Calculated properties

1L-PtSe2 on an iridium oxide (110) electrode
functional: r2SCAN+rVV10 with HSE06 band edges
remark: this method failed a lab check: a barrier's change between two contacts, against spectra
Schottky barrier Φn: 0.846 eV
Schottky barrier Φp: 0.896 eV

hexagonal Sc5Ge3(0001) grown on hexagonal aluminum nitride (10-10)
functional: r2SCAN+rVV10
remark: this method failed a lab check: work of separation
W_sep: 2.23 J/m2